Computed values

bare Ru(0001) surface, reaction Hf(NMe2)4 → C8H23HfN4* + H* (by C-H scission; Hf(NMe2)4 = tetrakis(dimethylamido)hafnium) at a full inhibitor layer of 2,2,6,6-tetramethyl-3,5-heptanedione (enol) (bound by Hthd → C11H19O2* + ½ H2; 1.9 per nm²), 1.57 nm² periodic slab model / rev-vdW-DF2//r2SCAN+rVV10 (remark: not checked against measurements; a product has no bond to the surface, and might desorb) / reaction energy from the separated reactants to the adsorbed products 0.59 eV
the reaction Al(N(CH3)2)(CH3)2* → Al(N(CH3)2)(CH3)* + CH3* on Mo(321) / RPBE//rev-vdW-DF2 (remark: this method puts whole depositions too far uphill) / reaction energy for separately adsorbed reactants and products -0.67 eV